Simulation summary

crystal	space group	system	functional	remark	result
CrTeBr	P-1	-	rVV10	-	directional harmonic mean hole mass ⟨1/mh*⟩⁻¹ 0.582 m_e; largest single-site spin moment (m_max) 3.116 Bohr magnetons
Ti6GeSi2	P31m	neutral germanium vacancy, 54-atom cell, from the pure elements	SevenNet-0 (machine-learned potential)	-	E_form 2.15 eV
Fr2PdSe2	Immm	-	EV93	-	calculated largest energy gap near the Fermi level 1.035 eV; calculated energy separation between the highest filled and lowest empty states 1.035 eV
HfNiCuIn	P-3m1	tantalum substituting for hafnium, 1 in 8	r2SCAN	-	lattice parameter along the a axis 4.307 Å; c 7.930 Å; ⟨dNN⟩ (dopant site, 14-fold coordination) 2.916 Å; relative change in mean atomic volume -0.762 %
BaSrCu	P1	zinc substituting for copper (site 2 of 2), 1 in 12	PBEsol	doubtful	total magnetic moment per cell 0.925 Bohr magnetons
IrCuAl2	Cmme	neutral copper antisite on the aluminum site (14-fold site), 32-atom cell, from the pure elements	MACE-MPA-0 (machine-learned potential)	-	E_form 1.55 eV
ordered Ba0.5Ca0.5As	P-6m2	(11-20) surface plane, 7.1 Å film	HISS+SOC	doubtful: the cells may differ in a second way, such as a distortion that only some of them made, so their differences needn't come from the stated change	E_vac − E_CBM 2.82 eV
Mg4Au3In	R-3m	(10-10) surface plane, 5.4 Å film	HSE06	doubtful: the cells may differ in a second way, such as a distortion that only some of them made, so their differences needn't come from the stated change	electron work function 3.99 eV
RaCoO6At	P312	neutral copper interstitial defect, 27-atom cell	r2SCAN	-	maximum host-atom displacement 0.176 Å
Pb2SnSSe2	Imm2	(1 0 0) surface plane, 6.3 Å film	HSE06	-	calculated smallest direct gap 0.687 eV
Nb4Pd5	I4/mmm	neutral palladium antisite on the niobium site, 27-atom cell	HSE06	-	N(E) within ~0.4 eV of EF 0.587 states/eV per atom
LiSnBr3	R3c	(11-20) surface plane, 10.8 Å film	PET-OMAD-S (machine-learned potential)	-	surface formation energy 0.17 J/m^2